First-principles data

With DFT (PBEsol), we obtain for the (10-10) surface of HgBi2 (space group P-3m1) (7.8 Å film) a surface energy of 0.40 J/m2.

With DFT-LDA, we obtain for tetragonal Cu3Pd(100) surface (space group I4/mmm) (9.2 Å film) (remark: doubtful: it includes the strain energy of another functional's geometry) a surface energy of 1.98 J/m2.

With DFT (PBEsol), we obtain for Ca6Cu2PdAu3 (space group Cmmm) a formation energy of -0.48 eV/atom.

With PET-OMat-S (machine-learned potential), we obtain for the (100) surface of SrZn2InGa (space group I4mm) (4.4 Å film) a surface energy of 0.66 J/m2.

Calculations on orthorhombic AsSc5Se4 (space group Immm) with r2SCAN meta-GGA yield a lowest optical phonon at the zone centre (negative if imaginary) of 77.39 cm⁻¹.

With HSE06 hybrid DFT, we obtain for the (001) surface of Sc6AlN7 (space group C2/m) (13.8 Å film) a calculated band gap of 1.47 eV.

With DFT (PBEsol), we obtain for an Al-for-Si substitution (site 3 of 5) in monoclinic GeSi5Sn6 (space group Pm) (1 in 10) a density of states within about 0.4 eV of the Fermi level of 0.167 states/eV per atom.

Calculations on a neutral H interstitial in Nb5Cr (space group Cmmm) (24-atom cell, Cr-rich) with r2SCAN meta-GGA yield a formation energy of -0.43 eV.

With r2SCAN meta-GGA, we obtain for a neutral vacancy on the O sublattice (3-fold site) in tetragonal Hf2NbO8Sc (space group I-4) (24-atom cell, from the pure elements) (remark: doubtful) a formation energy of 5.90 eV.

Calculations on trigonal AgMnSe2 (space group P-3m1) with HSE12 yield a calculated band gap of 0.00 eV.

With AM05, we obtain for the (110) surface of Sr2Ru3O8 (space group C2/m) (5.4 Å film) (remark: doubtful: it includes the strain energy of another functional's geometry) a surface energy of 0.81 J/m2.

With SG4, we obtain for monoclinic CdHg3P8Si2Sn2 (space group C2) a volume of 22.9 Å³/atom.

Calculations on a neutral Al-on-Ga antisite (next to 4 Sb) in Ga4AlAs2Sb3 (space group Cm) (30-atom cell) with BEEF-vdW yield a calculated widest gap near the Fermi level of 0.377 eV and a calculated gap between filled and empty levels of 0.377 eV.

With HSE03, we obtain for a sheet of CoTeI a calculated gap between filled and empty levels of 0.000 eV.

Calculations on hexagonal BiGa3(0001) surface (space group P63/mmc) (9.2 Å film) with r2SCAN meta-GGA (remark: doubtful) yield a density of states within about 0.2 eV of the Fermi level of 0.312 states/eV per atom.

Calculations on a (110) surface slab of Cu2LaSbSn (about 9 Å thick ({100} on the underlying tetragonal axes), with Au for the outermost Cu) with optPBE-vdW yield a density of states within about 0.2 eV of the Fermi level of 0.440 states/eV per atom.